Na2BaVSe4 in P-421c
functional: r2SCAN
mean atomic volume: 27 A^3/atom